Calculated properties

## Cr7W6 (10-11) [R-3m, No. 166], 4.1 Å slab
r2SCAN results
remark: doubtful: it includes the strain energy of another functional's geometry
surface formation energy: 3.7 J/m^2

## Sr2CN2Cl2 [C2/m], (010) surface, 8.5 Å film
PBEsol results
surface formation energy: 0.4 J/m^2

## GeSb2Te4 (10-11) [R-3m, No. 166], 3.8 Å slab
LDA results
surface formation energy: 0.5 J/m^2

## Pd2LaGe2 (100) [I4/mmm, No. 139], 8.8 Å slab
PBEsol+SOC results
remark: doubtful: it includes the strain energy of another functional's geometry
surface formation energy: 1.3 J/m^2